Computed values

orthorhombic Hf3Co2Ni2Si5 [Pmm2], neutral interstitial H, 24-atom supercell | HSEsol | density of states within about 0.4 eV of the Fermi level 0.307 states/eV per atom
Au5In5Sn2Bi3 [R3m], Pt substituting for Au (next to 3 Bi, 2 In and 3 Sn), 20% Pt | r²SCAN | density of states within about 0.4 eV of the Fermi level 0.381 states/eV per atom
trigonal La3Pt2NiIn3 [P31m], neutral In interstitial, 27-atom supercell | HSE06 (remark: doubtful: the average over energy may be far from the value at the Fermi level itself, and can even change the other way) | density of states within about 0.4 eV of the Fermi level 0.452 states/eV per atom
tetragonal Zr4AuGa [P4/mcc], neutral Au antisite on the Zr site, 24-atom supercell | r²SCAN | density of states within about 0.4 eV of the Fermi level 0.956 states/eV per atom
orthorhombic W2MoReS8 [Imm2] | r²SCAN | density of states within about 0.4 eV of the Fermi level 0.232 states/eV per atom
hexagonal LaZnSi [P6_3/mmc], neutral Si interstitial, 36-atom supercell | vdW-DF-cx | density of states within about 0.4 eV of the Fermi level 0.499 states/eV per atom
hexagonal Ti2SnN [P6_3/mmc], neutral vacancy on the Ti sublattice, 32-atom supercell | AM05 | density of states within about 0.4 eV of the Fermi level 0.637 states/eV per atom
cubic YMnNi4 [F-43m], Sr on the Y site, 1 out of 4 | optB88-vdW | density of states within about 0.4 eV of the Fermi level 0.875 states/eV per atom | spin polarisation near the Fermi level -34.96 % | net spin moment of the cell 22.09 μB | largest spin moment on one atom 4.032 μB
orthorhombic Mo3VS4Se4 [Imm2] | rVV10 | density of states within about 0.4 eV of the Fermi level 0.343 states/eV per atom
tetragonal TiAu [P4/mmm] | GGA-PBEsol | density of states within about 0.4 eV of the Fermi level 1.201 states/eV per atom
NbMo3S3Se5 [Cm], Te substituting for Se (site 3 of 5), 1 in 10 | LDA | density of states within about 0.4 eV of the Fermi level 0.349 states/eV per atom
rhombohedral Y2Rh3Cu [R-3m], Au on the Cu site, dopant: Au, 25% | HSE06 | density of states within about 0.4 eV of the Fermi level 0.565 states/eV per atom
hexagonal CaMg6Zn6 [P6/mmm], neutral Ca antisite on the Zn site, 39-atom supercell | r²SCAN | density of states within about 0.4 eV of the Fermi level 0.319 states/eV per atom
hexagonal LaNbSi3 [P6_3/mmc], neutral Nb interstitial, 30-atom supercell | HISS+SOC | density of states within about 0.4 eV of the Fermi level 0.310 states/eV per atom
rhombohedral Ti2SbS [R3m] | r2SCAN+SOC | density of states within about 0.4 eV of the Fermi level 0.676 states/eV per atom
L10 NiPt [P4/mmm], Al substituting for Ni, 1 in 16 | r²SCAN | density of states within about 0.4 eV of the Fermi level 0.989 states/eV per atom | spin polarisation near the Fermi level -59.82 % | net spin moment of the cell 19 μB | largest spin moment on one atom 1.003 μB